Simulation summary

α-quartz SiO2(10-10) with a vicinal silanol density of 7.6 nm⁻², etch step (*O)Si(OH)3 + H2O(g) → *OH + Si(OH)4(g) (H2O breaking the last Si-O back bond; once the site has reacted with 2 H2O), 1.31 nm² cell
functional: transition-state theory on rev-vdW-DF2//r2SCAN+rVV10
remark: r2SCAN+rVV10 missed its lab check on barriers; the products lie above the transition state
log₁₀ of the barrier-crossing rate (s⁻¹ per free site) from the gas phase at 250 °C and 1 Torr: -3.8
log₁₀ of the barrier-crossing rate (s⁻¹ per free site) from the gas phase at 600 °C and 1 Torr: -1.3
log base 10 of the per-second reaction rate constant of the adsorbed species at 25 °C: -8.7
log base 10 of the per-second reaction rate constant of the adsorbed species at 250 °C: 0.8
log base 10 of the per-second reaction rate constant of the adsorbed species at 600 °C: 5.8

amorphous indium zinc oxide with an atomic In:Zn ratio of 1:2, Zn atom (bonded to 4 O; to 5 O without the defect; 3.47 Å from the defect) at interstitial H (charge -1; as a hydroxyl; nearest metals Zn at 2.2 Å, Zn at 2.2 Å, Zn at 2.6 Å, In at 2.7 Å and In at 2.9 Å)
functional: DFT-r2SCAN
remark: not checked against measurements; a learned potential made the glass; it may ionize in a larger cell; metals trap two of the electrons, and in HSE06 such forms are almost never as stable as charge +1; without the cell's charged background, about 0.2 eV higher per unit of positive charge; with the core hole its sign may differ
Zn 1s binding energy shift in the initial-state approximation, relative to the Zn mean in the pristine film: -0.17 eV
ΔEB(Zn 1s, initial state) with respect to the same site in the defect-free cell: -0.25 eV